Simulation summary

PtGaO$_4$ (space group I4$_1$md)
functional: DFT-r2SCAN
mean phonon frequency (Pt): 211 cm-1
mean phonon frequency (Ga): 220 cm-1
mean phonon frequency (O): 500 cm-1